Computed values

Formula & Space group & System & Method & Remark & Result & experimental value \\
\hline
Ga$_2$Al$_5$ & No. 12 & - & r2SCAN & - & density 3.98 g/cm³; energy above competing phases 50 meV/atom; cohesive energy 3.33 eV/atom; states at Fermi level 0.38 per eV per atom & - \\
TiGeSi & No. 43 & - & r2SCAN & - & bulk modulus 135 GPa & - \\
MgZnAl4S8 & F-43m & - & DD-RSH-CAM with spin-orbit coupling & - & calculated excess of the least direct gap over the band gap by DD-RSH-CAM 0.00 eV & - \\
BaPt$_5$(30$\bar{3}$1) surface & No. 191 & - & r2SCAN & - & surface energy 1.4 J/m2 & - \\
ZnInGaGeN$_4$ & No. 82 & - & HSE06 & - & calculated least direct gap 1.93 eV; calculated band gap with spin-orbit coupling 1.93 eV; density 6.40 g/cm³; energy above competing phases 79 meV/atom & - \\
CsLa2ZnTe4I & I4/mcm & - & r2SCAN & - & formation energy -1.5 eV/atom & - \\
ordered In$_{0.8}$Ga$_{0.2}$P & No. 5 & - & HSE06 & - & calculated band gap 1.6 eV & In0.8Ga0.2P (alloy, F-43m): band gap = 1.54 eV (single crystal, 300 K, direct, absorption) \\
BiFeF$_6$ & No. 146 & - & a learned potential, harmonic, on a structure that the potential relaxed and DFT didn't & - & lowest optical phonon at Γ (negative if imaginary) by a learned potential -35 cm⁻¹; highest phonon at Γ without the LO shift by a learned potential 578 cm⁻¹; lowest phonon among the waves that double the cell (negative if imaginary) by a learned potential -38 cm⁻¹; most imaginary phonon (negative, or 0 if there is none) by a learned potential -57 cm⁻¹; top of the phonon spectrum by a learned potential 614 cm⁻¹ & - \\
Gd3LuGe4O14 & R-3m & - & r2SCAN & without LO-TO splitting & highest zone-center phonon 742 cm-1 & - \\
SiPF$_7$ & No. 198 & element: P & BSE on r2SCAN & - & depth of the P K edge's first peak under the conduction band by the Bethe-Salpeter equation 7.0 eV; linear dichroism of the P K edge 0.00 Mb & - \\
GeSiB6 & Imma & (100) surface & r2SCAN & - & surface energy 2.3 J/m2 & - \\
InBr$_3$ (indium tribromide) & No. 166 & - & r2SCAN & - & magnetic moment 0.0 μB/atom & - \\